DFT results

r2SCAN+rVV10 gives LiAgBa2Br6 (P2_1/c) a ΔHf of -1.96 eV/atom.